## Sc2GeS3 (space group P-3m1)
r2SCAN results
average volume per atom: 18.6 Å³/atom

## IrV2O7 (space group P21/m)
r2SCAN+rVV10 results
remark: the magnetic order is undecided
maximum local magnetic moment: 0.21 μB
volume magnetization μ0M: 0.00 T
absolute spin polarisation at the Fermi level: 0.00 %
energy advantage of parallel spin alignment over the best alternative arrangement: -2 meV per magnetic atom